Calculated properties

Q: What does rev-vdW-DF2 give for an ordered monolayer of the amine C8H19N (R-NH2 → RNH2*, R = octyl) on bare rutile SnO2(110) (2.33 molecules per nm², 1 per cell) (remark: this kind of calculation missed its lab check; sensitive to the slab's thickness)?
A: The monolayer thickness (from the uncoated surface's top atom to the molecules', not counting H) is 4.8 Å.